| compound | symmetry | system | theory | remark | result |
|---|---|---|---|---|---|
| amorphous In-Zn mixed oxide with a molar In-to-Zn ratio of 1:1 | - | O atom (bonded to 1 In and 3 Zn; 2.58 Å from the defect) at an O vacancy holding two H (charge 0; as two H on metals; the missing O was bonded to 4 In; nearest metals In at 2.1 Å, In at 2.2 Å, In at 2.2 Å, In at 2.3 Å and Zn at 3.5 Å) | r2SCAN | not checked against measurements; a learned potential made the glass; with the core hole its sign may differ | O 1s XPS binding energy shift (initial-state approximation) referenced to the mean of all O sites in the defect-free film -0.10 eV; defect-induced initial-state shift in the O 1s binding energy of the same atom -0.18 eV |
| elementary step *ZnCl + *H → *Zn + *HCl over Ni(111) | - | - | optB88-vdW//rev-vdW-DF2 | the same calculation in rev-vdW-DF2 missed its lab check; no saddle was found on the path | maximum energy along the proposed reaction path, relative to the separately adsorbed reactants 1.53 eV |
| gaseous B2(OH)4⁺ | - | doublet, cation of: tetrahydroxydiboron | ωB97X-D3(BJ) | the ion is at best metastable | zero point energy (ZPE) 1.770 eV |
| aqueous cleavage of the Si-Si bond of Si(OSiH3)(SiH3)(OH)-SiH3 (a cluster model of silicon with oxygen) by HF2⁻ | - | plus 3 explicit H2O, etchant conc. 1 M, proceeding associatively | r²SCAN-D4/SMD//B3LYP-D4 | this method missed its lab check | Gibbs free energy change from the separated reactants to the product complex at 25 °C -110.9 kJ/mol |
| gas-phase dissociative electron attachment e⁻ + GeMe → Ge⁻ + CH3 | - | - | CCSD(T)//ωB97X-D3(BJ) | not checked against measurements | thermochemical threshold at 0 K 1.28 eV |
| polar o-phase (Pca21) Hf0.5Zr0.5O2 (101) film with 8 layers of metal ions and vacuum on both sides | - | polar axis: c, ordering: alternate Hf/Zr planes, positive-face adsorbate: F⁻, negative-face adsorbate: H⁺, coverage: 1 of each per 37 Å² cell | LDA on r²SCAN+rVV10 geometries | not checked against measurements; sensitive to the arrangement of H | difference in vacuum energy level, positively poled face minus negatively poled face 0.78 eV |
| H-precovered Si(001)-(2×1), reaction site excepted, with one C atom as the nearest non-bonded top-layer neighbour of like type | - | reaction Si2H6(g) → SiH3* + SiH3* (dissociative adsorption) at the two atoms of one dimer (bare Si and bare Si), surface cell area 2.36 nm² | HSE06-D3(BJ)//r²SCAN+rVV10 with a ωB97M-V cluster correction | r2SCAN+rVV10 missed its lab check on barriers | activation energy with respect to the adsorbed reactant 0.43 eV; TS energy vs. separated reactants -0.10 eV; reverse activation energy 2.64 eV; energetic span of the reaction path (largest rise from any state to a later one) 0.43 eV |
| surface-fluorinated bixbyite In2O3(111) (F coverage: 3.4 atoms/nm²) | - | reaction InBr3* → In vacancy + InBr3(g) at a top In atom (originally bonded to 3 O and 3 F), surface unit cell of 1.78 nm² | HSE06-D3(BJ)//r²SCAN+rVV10 | not checked against measurements; a state may be metastable | energy to desorb the etch product 5.57 eV |
| Cu2O(100) surface bearing 5.6 bridging OH groups per nm², representing the native oxide of copper | - | reaction Ru(EtCp)2 → C14H17Ru* + H* (by C-H scission, and then H2O leaves to the gas; Ru(EtCp)2 = bis(ethylcyclopentadienyl)ruthenium) at a full inhibitor layer of (dimethylamino)trimethylsilane (bound by SiMe3(NMe2) + H* → SiC3H9* + C2H7N; 2.8 per nm²), less one molecule per cell,, 1.43 nm² surface unit cell | HSE06-D3(BJ)//r²SCAN+rVV10 | not checked against measurements | reaction energy from the separated reactants to the adsorbed products 0.25 eV; ΔE, separated reactants → separated products 0.73 eV |
| gaseous zirconium tetrabromide (ZrBr4) | - | Zr atom (bonded to 4 Br), isolated molecule | RPBE ΔSCF on r²SCAN+rVV10 geometries | its lab check passed, but lacked some of these elements; less sure for a transition metal in a compound | Zr 3d5/2 binding energy shift relative to Zr bonded to 4 Cl in gas-phase ZrCl4 -0.60 eV |
| clean (111) surface of iridium | - | C atom (in C14H17Ru; bonded to 3 H and C; 3.3 Å above the adsorbate-free surface's top heavy atom) of reacted Ru(EtCp)2 (split into C14H17Ru (on Ir) and H (on Ir)), surface coverage 0.98 nm⁻² | PBEsol ΔSCF on r²SCAN+rVV10 geometries | its lab check passed, but had no case like this; other products may be lower | binding energy of the C 1s photoemission line (zero at the Fermi level, calibrated using one measured line) 284.26 eV |
| aqueous conversion of [Ta(H2PO2)(OH)4(H2O)] (octahedral, singlet, ligand bound by 1 O) to [TaO(H2PO2)(OH)2(H2O)] (square pyramidal, singlet, ligand bound by 1 O) | - | balanced by liquid water; ligand, in any protonation state: hypophosphite | r²SCAN-D4/SMD//B3LYP-D4 with no outer waters | not checked against measurements | standard Gibbs free energy change at 25 °C 27.8 kJ/mol |
| H2S adsorbed on the amorphous Al2O3 surface carrying 7.2 OH per square nanometre | - | not dissociated, surface concentration 0.90E14 cm-2 | ωB97M-V//r²SCAN+rVV10 | not checked against measurements; one small patch, and a learned potential made the glass; the surface is metastable, as it has a lower form | adsorption energy, negative when adsorption is favourable -0.53 eV |
| amorphous SiO2 on β-Ga2O3(-201) | - | O atom (bonded to 2 Si at 1.66 to 1.70 Å and 1 Ga at 2.12 Å; 1.5 Å into the amorphous SiO2 from the interface) in a stack | r²SCAN ΔSCF on HSE06 geometries | atoms' shifts narrowly missed their lab check; one small model of the interface; includes this model's interface dipole | O 1s binding energy shift with respect to the average peak position within the β-Ga2O3 1.86 eV |
| beta-Si3N4 | - | B substituting for Si (B_Si) | r2SCAN | - | no. of unpaired electrons for defect charge 0 1; no. of unpaired electrons for defect charge -1 0.0; on-site magnetic moment of B in the 0 charge state, integrated over the PAW sphere -0.02 μB |
| diamond cubic Si | Fd-3m | interstitial C next to interstitial N, charge 0, Cs symmetry, local vibrational mode: the 2nd highest of 6, shared by the defect's N and C | r2SCAN | - | fraction of the mode's kinetic energy localized on the defect's N atom 0.62; fraction of the mode's kinetic energy localized on the defect's C atom 0.20; squared amplitude of the normalized mass-weighted eigenvector on a Si atom 1.72 Å from the defect N 0.07; squared amplitude of the normalized mass-weighted eigenvector on a Si atom 1.74 Å from the defect N 0.05; squared amplitude of the normalized mass-weighted eigenvector on a Si atom 1.77 Å from the defect N 0.04; squared amplitude of the normalized mass-weighted eigenvector on a Si atom 1.79 Å from the defect C 0.03 |
| the gas-phase reaction WCl5 + cyclo[NHSiH2NHSiH2] → W(NHSiH2NHSiH2Cl)Cl4 | - | second reactant: a molecular model of a silazane ring of two Si; surface modeled: silicon nitride | transition-state theory with Eckart tunneling on ωB97M-V//ωB97X-D3(BJ) | not checked against measurements; a structure keeps a stray imaginary mode; overstated, as the saddle lies below the reactants; strong spin-orbit coupling is left out | log10 of the per-collision reaction probability at 100 °C in the high-pressure limit 0.0; log10 of the per-collision reaction probability at 200 °C in the high-pressure limit -0.1; log10 of the per-collision reaction probability at 300 °C in the high-pressure limit -0.7; log10 of the per-collision reaction probability at 400 °C in the high-pressure limit -1.4 |
| TaCp(CO)4 adsorbed on Al-terminated Al3Ta(110) precovered with 17.2 Al per nm² | - | 1.86 nm² surface supercell | optB88-vdW//rev-vdW-DF2 | the same calculation in rev-vdW-DF2 missed its lab check on clean surfaces | surface binding energy of the adsorbate, Eb (negative if bound) -0.68 eV; weakening of adsorption relative to the clean surface (positive if weaker) 0.21 eV |
| Sb at the fcc Cu Σ5 (210)[001] symmetric tilt GB | - | one solute per 0.86 nm² of boundary area | RPBE | only its sign in r2SCAN was checked against measurements | change in ideal work of separation per segregant atom, Rice-Wang thermodynamic model, segregant at its most favourable site on either fracture surface (negative if embrittling) -1.14 eV |
| Hf(NEt2)4 adsorbed on amorphous HfO2 with 6.7 OH per nm² | - | not dissociated, surface concentration 0.42E14 cm-2 | r²SCAN+rVV10 in VASP | not checked against measurements; one small patch, and a learned potential made the glass; at best metastable, as a reacted form is lower in r2SCAN+rVV10 | adsorption energy, negative when adsorption is favourable -1.53 eV |
| gas-phase reaction Ge(OtBu)2 → Ge(OH)(OtBu) + Me2C=CH2 | - | - | CCSD(T)//PBE0-D3(BJ) | not checked against measurements | enthalpy of activation at 298 K (one step) 239.6 kJ/mol |
| ZrAu3 | Pmmn, #59 | with lattice parameters ordered a < b | LAK | not checked against measurements | specific Sharvin conductance, (001) plane 0.410 ×10¹⁵ S/m²; specific Sharvin conductance, (100) plane 0.480 ×10¹⁵ S/m²; specific Sharvin conductance, (010) plane 0.702 ×10¹⁵ S/m²; specific Sharvin conductance, (110) plane 0.547 ×10¹⁵ S/m²; specific Sharvin conductance, (101) plane 0.474 ×10¹⁵ S/m²; specific Sharvin conductance, (011) plane 0.553 ×10¹⁵ S/m² |
| low-density amorphous structure of InGaZnO4 at 4.75 grams per cubic centimetre | - | Zn atom (bonded to 4 O; 3.31 Å from the defect) at interstitial H (charge -1; as H on metal; nearest metals Ga at 1.6 Å, In at 2.3 Å, Zn at 2.7 Å, Ga at 3.0 Å and Ga at 3.0 Å) | r2SCAN | such values missed their lab check; a learned potential made the glass; usually not the lowest form at this charge; includes a lasting rearrangement of the glass; the sign means little, as η is near 1 | ⁶⁷Zn quadrupole coupling constant (C_Q) -13.0 MHz; asymmetry parameter of the nuclear quadrupole interaction 0.97 |
| hydrogenated amorphous silicon carbonitride (SiCN:H) with 39% H (modelled as Si36N22C28H54) | - | reaction Si-C + CH3OH → Si-OCH3 + H-C of one molecule with one Si-C bond, at one 1.89 Å bond picked as typical, with the attacked Si bonded to 3 N and 1 C, and the leaving C to 2 H and 2 Si at angles of 107°, 110° and 115° to the bond | r²SCAN on r²SCAN+rVV10 geometries | barely checked against measurements; the glass is a bond-switching model; probably about 0.2 eV too low, to judge by coupled cluster on molecules | TS energy (relative to the isolated molecule and bare glass) 2.96 eV; ΔE‡ relative to the molecule's lowest minimum beside the bond 3.23 eV |
| gas-phase ion-pair dissociation e⁻ + TiCl3Br → TiCl2Br⁺ + Cl⁻ + e⁻ | - | - | ωB97M-V//ωB97X-D3(BJ) | not checked against measurements | thermochemical threshold at 0 K 9.12 eV |
| pristine AlN(10-10) | - | C atom (bonded to H and 2 C; C-C 1.38 to 1.39 Å; one of 2 alike) of intact adsorbed pyridine, surface coverage 1.08 nm⁻² | r²SCAN on r²SCAN+rVV10 geometries | less sure, as electrons probably drifted into a level that the hole pulls down | final-state Bader charge of C, including the core-hole charge -1.24 e; extra electrons in the adsorbate's Bader volumes with the core hole relative to the ground state (overestimate of charge transfer) 0.26 |
| an extra F atom in amorphous Ti35Si22N43 | - | in one cell, at the highest saddle of the easiest endless path, with nearby atoms Ti 1.99, Ti 2.00, Si 2.40 Å away, without zero-point energy | PBEsol on rescaled r²SCAN geometries | not checked against measurements; for H in metallic glasses such barriers are mostly above the measured ones; a learned potential made the glass | overall activation barrier per atom for permeation from F2 in the gas phase -1.70 eV; diffusion energy barrier 2.63 eV |
| gas-phase dissociative ionization e⁻ + AlMe2(NH3) → AlMe2 + NH3⁺ + 2 e⁻ | - | - | r²SCAN-D4//ωB97X-D3(BJ) | not checked against measurements | thermochemical threshold at 0 K 10.82 eV |
| the gas-phase dissociative electron attachment e⁻ + Ti(tBu)Cl3 → TiCl3 + tBu⁻ | - | - | ωB97M-V//ωB97X-D3(BJ) | not checked against measurements | thermochemical threshold at 0 K 1.98 eV |
| 2H-MoSe2 | P63/mmc | interstitial N | HSE06 | a lower state may be missing; this method missed its lab check on levels | ZPL position for electron capture by a center of charge 0 0.72 eV; E_rel (e⁻ capture at q = 0) 0.15 eV; average phonon energy for electron capture in charge state 0 23 meV; lower bound on the electron–phonon coupling strength (Huang–Rhys S) for electron capture at defect charge 0 6.6; classical barrier height Eb for radiationless electron capture at defect charge 0 0.54 eV; luminescence band maximum for radiative capture of an electron by the defect with charge 0 0.57 eV |
| reaction AlI(g) → Al(g) + I(g) | - | - | B2GP-PLYP-D3(BJ)//ωB97X-D3(BJ) | not checked against measurements | dissociation energy at 0 K 3.70 eV |
| unimolecular decomposition RuOF⁻ → F⁻ + RuO in vacuum | - | - | ωB97M-V//ωB97X-D3(BJ) | not checked against measurements; a ground state's spin is unsure | dissociation energy at 0 K 3.40 eV |